When WTaNbMo3 (Cmm2) is calculated with DFT (PBEsol), the intrinsic resistivity at 300 K is 5.6 μΩ·cm.
When SrSn2Bi (P4/mmm) is calculated with WC (remark: doubtful), the mean Fermi speed is 6.256 10⁵ m/s.
When KLiSe (P-6m2) is calculated with TPSSh, the theoretical VBM–CBM gap is 3.10 eV.
When Zn6TiO8 (Fm-3m) is calculated with SevenNet-l3i5 (machine-learned potential), the longitudinal wave speed c_L in a polycrystal is 5.991 km/s, the transverse acoustic velocity v_T in polycrystalline form is 2.808 km/s and the elastic-constant Debye temperature T_D is 425.6 K.